Computed values

r2SCAN meta-GGA gives Zr3Cu2Al4 (space group #12) a number of 4d electrons per zirconium atom in filled states of 3.2, an occupied Zr 4d band center relative to the Fermi level of -1.91 eV, a number of 3d electrons per copper atom in filled states of 9.7, an occupied Cu 3d band center relative to the Fermi level of -3.33 eV, a number of 3p electrons per aluminum atom in filled states of 2.4 and an occupied Al 3p band center relative to the Fermi level of -2.70 eV.
r2SCAN meta-GGA predicts that Sr3Ag9Zn2 (space group Immm) has a plasma frequency ωp of 4.29 eV, a Fermi velocity vF (rms) of 6.65 ×10⁵ m/s, a λ × ρ0 of 19.0 ×10⁻¹⁶ Ω m², a lowest plasma frequency ωp of 3.76 eV, a maximum plasma frequency of 5.12 eV and a ρλ product along the best axis of 14.3 ×10⁻¹⁶ Ω m².
r²SCAN+rVV10 gives Tl3Pb2TaS6 (space group #12) an electron density-of-states effective mass of 3.1 m_e, an effective density of states at the conduction band edge at 300 K of 1.4e+20 cm^-3, a splitting between the lowest and second-lowest conduction bands of 0.11 eV, a hole effective mass mh* of 0.34 m_e, a hole DOS mass mdh of 0.54 m_e and an effective density of states in the valence band at 300 K of 1e+19 cm^-3.
r2SCAN meta-GGA predicts that FrLa(SeO4)2 (space group #147) has a shortest Se–O distance of 1.62 Å, a shortest La–O distance of 2.40 Å and a shortest Fr–O distance of 3.39 Å.
r2SCAN meta-GGA gives Y6Cu2N (space group #14) a DOS at the Fermi level of 0.88 per eV per atom.
r2SCAN meta-GGA gives Y(SeO3)Cl (space group Pnma) a cell volume per atom of 18.6 A^3/atom.
r2SCAN meta-GGA gives YIrPtGe2 (space group #129) a mean Bader effective charge QB of Y of 1.84 e, a mean Bader effective charge QB of Ir of -0.96 e, a mean Bader effective charge QB of Pt of -1.47 e and a mean Bader effective charge QB of Ge of 0.30 e.
r²SCAN+rVV10 gives Cu2MnSiTe4 (space group #121) an unsigned on-site spin magnetic moment (Mn, w/ SOC) of 4.33 μB.